When the rubidium magnesium bismuth arsenide Rb$_{2}$Mg$_{2}$BiAs in Imma, no. 74 is calculated with CAM-B3LYP (remark: doubtful: it includes the strain energy of another functional's geometry), the energy of mixing from RbMgAs and RbMgBi in the P4/nmm structure is 14.80 meV/atom.